Computed values

crystal  symmetry  functional  result
CaIrCl6  C2/m  r²SCAN+rVV10  magnetic moment 0.00 μB/atom
triclinic C22H16Cd3N30S6  P-1  r²SCAN+rVV10  electron mass within layers 11 m_e; electron density of states mass 8.8 m_e; effective density of conduction states at 300 K 6.6e+20 per cm³; distance to the next conduction band 0.01 eV; hole mass 24 m_e; hole mass within layers 25 m_e
monoclinic PuBO3  P21/m  HSE  computed least direct gap 3.31 eV
orthorhombic MgHf6Rh5  Immm  r²SCAN  unscreened plasma energy of free electrons 3.11 eV; least unscreened plasma energy over polarisations 2.48 eV; lowest plasmon 13.27 eV; plasmonic quality −ε1/ε2 at 633 nm 0.17; sunlight absorbed by an opaque piece 41 %; daylight through a 10 nm film 34 %
orthorhombic ZrPt8Al2  Immm  r²SCAN  interband ε2 (3 eV) 17; interband ε2 (5 eV) 8.8
Cs2Tl3Sb  C2/c  r²SCAN  resistivity times mean free path along worst axis 537 ×10⁻¹⁶ Ω m²
La6PSe5  C2/m  r²SCAN+rVV10  plasma frequency 4.00 eV; rms Fermi velocity 5.93 ×10⁵ m/s; resistivity times mean free path 18.9 ×10⁻¹⁶ Ω m²; lowest plasma frequency 3.72 eV; highest plasma frequency 4.23 eV; resistivity times mean free path along best axis 17.4 ×10⁻¹⁶ Ω m²
rhombohedral SrCaN  R3m  r²SCAN+rVV10  interband ε2 (0.5 eV) 0.00; interband ε2 (0.75 eV) 0.00; interband ε2 (1 eV) 0.00; interband ε2 (1.25 eV) 0.00; interband ε2 (1.5 eV) 0.15; interband ε2 (2 eV) 3.3